At the PBEsol level, MgVRu2 (space group P4/mmm) shows a bulk modulus K of 179 GPa.